{"compound": "MgCN2", "space_group": "P6_3/mmc, No. 194", "system": "Sb_Mg center, 1 out of 18", "method": "DD-RSH-CAM", "remark": "doubtful", "calculated widest gap near the Fermi level [eV]": 2.651}
{"compound": "IrFe5", "space_group": "Cmmm, No. 65", "system": "(010) surface, 4.3-Å-thick slab", "method": "r²SCAN", "mean distance to the nearest neighbour [Å]": 2.509, "distance between the film's outermost nuclei [Å]": 2.884, "shortest distance between two atoms [Å]": 2.509}
{"compound": "Nb2Li2Se3S", "space_group": "P3m1, No. 156", "system": "(11-20) surface, 6.9-Å-thick slab", "method": "HISS", "ionization potential [eV]": 4.33}
{"compound": "InPd12Sb3", "space_group": "P4/mmm, No. 123", "system": "In_Pd^{0} center (site 3 of 5), 32-site supercell", "method": "r²SCAN", "mean outward shift of the defect site's first shell of neighbours [Å]": 0.009, "largest shift of a host atom [Å]": 0.052}
{"compound": "PbGeTeO6", "space_group": "P312, No. 149", "method": "LDA", "calculated smallest direct gap [eV]": 2.580}
{"compound": "Co2NbMg", "space_group": "Fm-3m, No. 225", "system": "(110) surface, 4.2-Å-thick slab", "method": "GGA-PBEsol", "surface energy [J/m²]": 1.86}
{"compound": "Lu2C3N6", "space_group": "R32, No. 155", "method": "HSE", "calculated band gap [eV]": 4.97}
{"compound": "HfNb2WN4", "space_group": "P-6m2", "method": "PET-OMat-S (machine-learned potential)", "energy of formation [eV per atom]": -0.98}
{"compound": "epsilon-Al8Fe5", "method": "PBEsol+DMFT", "largest lasting moment of a d shell in the paramagnet [μB]": 1.315, "largest instantaneous moment of a d shell [μB]": 2.054}
{"compound": "Mo2SSeTe2", "system": "Bi_Se center in a sheet, 1 out of 6", "method": "r2SCAN+D3(BJ)-ATM", "remark": "doubtful", "electron affinity [eV]": 5.05}
{"compound": "Al2Cu4NiTi", "space_group": "Pmmm, No. 47", "system": "Ni_Ti^{0} center, 32-site supercell", "method": "optB86b-vdW", "density of states within about 0.4 eV of the Fermi level [states/eV per atom]": 0.547}
{"compound": "LaScPd2", "space_group": "P4/mmm", "system": "(110) surface, 7.2 Å film", "method": "r2SCAN+SOC", "work function [eV]": 3.00}
{"compound": "SnPb2STe2", "space_group": "P3m1, No. 156", "system": "(11-20) surface, 11.0-Å-thick slab", "method": "LDA", "remark": "doubtful: it includes the strain energy of another functional's geometry", "surface energy [J/m²]": 0.44}
{"compound": "Rh15Ir2Pt19", "space_group": "Cm", "system": "middle pair", "method": "r²SCAN", "lattice constant a [Å]": 11.64, "lattice constant b [Å]": 11.60, "lattice constant c [Å]": 8.688, "shortest distance between the two Ir atoms [Å]": 3.860}
{"compound": "GaFe2Mn", "space_group": "Immm, No. 71", "system": "(010) surface, 8.0-Å-thick slab", "method": "HSE", "calculated band gap [eV]": 0.00}
{"compound": "ZrAg2Rb2Se2Te2", "space_group": "C2, No. 5", "system": "Te_Ag^{0} center (site 2 of 2), 36-site supercell", "method": "r2SCAN+D3(BJ)-ATM", "net spin moment of the cell [μB]": 1, "largest spin moment on one atom [μB]": 0.169}
{"compound": "ZnHgCd2Te4", "space_group": "Amm2, No. 38", "method": "HSE", "volume [Å³ per atom]": 33.7}
{"compound": "CrB-type NbB", "system": "P_B center, 1 out of 14", "method": "HSE", "substitution energy [eV]": 0.77}
{"compound": "AlMoNbTi", "space_group": "P4mm, No. 99", "method": "r²SCAN", "density of states within about 0.2 eV of the Fermi level [states/eV per atom]": 0.466, "mean Fermi velocity [10⁵ m/s]": 2.922}
{"compound": "AlCu3Ca2Ge4", "space_group": "P-4m2, No. 115", "system": "O_i^{0} center, 30-site supercell", "method": "AM05", "density of states within about 0.4 eV of the Fermi level [states/eV per atom]": 0.294}
{"compound": "GaRh2Mn", "space_group": "Fm-3m, No. 225", "system": "(110) surface, 6.3-Å-thick slab", "method": "HISS", "work function [eV]": 4.61}
{"compound": "Ag2La4As4SO", "space_group": "Cm, No. 8", "method": "SevenNet-0 (machine-learned potential)", "volume [Å³ per atom]": 24.8}
{"compound": "Pt2Fe", "space_group": "I4/mmm, No. 139", "system": "(101) surface, 13.2-Å-thick slab", "method": "HSE", "net moment [μB per atom]": 1.42}
{"compound": "Sn2GaCuO6", "space_group": "R3, No. 146", "system": "Va_Ga^{0} center, 40-site supercell", "method": "r²SCAN", "mean outward shift of the defect site's first shell of neighbours [Å]": 0.177, "largest shift of a host atom [Å]": 0.383}
{"compound": "HfSn3S5Se3", "space_group": "Pm", "system": "sheet, 2 layers", "method": "rVV10", "cleavage energy [J/m²]": 0.37}
{"compound": "GaMn4CuSe8", "space_group": "I-4m2, No. 119", "system": "Ga_Mn^{0} center, 28-site supercell", "method": "HSE", "density of states within about 0.4 eV of the Fermi level [states/eV per atom]": 0.267, "spin polarisation near the Fermi level [%]": 99.09, "net spin moment of the cell [μB]": 28, "largest spin moment on one atom [μB]": 4.299}
{"compound": "VNb5", "space_group": "C2/m, No. 12", "system": "(110) surface, 9.2-Å-thick slab", "method": "LDA", "calculated band gap [eV]": 0.00}
{"compound": "La5Ag3", "space_group": "P4/mmm", "method": "HSE", "density of states within about 0.2 eV of the Fermi level [states/eV per atom]": 0.938}
{"compound": "Cu2Pd5NiMn4", "space_group": "I4/mmm, No. 139", "method": "MACE-MPA-0 (machine-learned potential)", "elastic Debye temperature [K]": 272.7}
{"compound": "CuNi4Se8", "space_group": "F-43m, No. 216", "method": "r²SCAN", "lattice constant a [Å]": 9.983, "density [g/cm³]": 6.209, "mean distance to the nearest neighbour [Å]": 2.363, "shortest distance between two atoms [Å]": 2.357}
{"compound": "Pt2CoZr", "system": "(100) film, ~8 Å slab cut parallel to {110} of the tetragonal parent structure, with Ir occupying the outermost Co sites", "method": "HSE", "calculated band gap [eV]": 0.00}
{"compound": "WInO4", "space_group": "Cmmm", "system": "(010) surface, 3.5 Å film", "method": "HSE", "work function [eV]": 4.08}